DFT results

## SrTiN2 in P4/nmm, element: N, hole: whole
r²SCAN, with a whole hole results
N K-edge energy at the first inflection point (full core hole): 397.1 eV
full-core-hole first-peak position in N 1s XAS: 397.9 eV
N K-edge XANES first-peak cross section (full core hole): 1.464 Mb
energy of the strongest N K-edge peak (full core hole): 399.4 eV